compound  symmetry  case  functional  surface energy [J/m²]
HfH2TeO6  P1  (01-2) surface  r²SCAN+D4  0.94
CoGa3  P42/mnm  (111) surface, no spin  r²SCAN+rVV10  1.29
monoclinic NaSrSbO4  P2_1/c  (10-2) surface  r2SCAN meta-GGA  0.90
tetragonal Mg2NiIn8  P4/mmm  (001) surface, spin polarization neglected  r2SCAN meta-GGA  0.43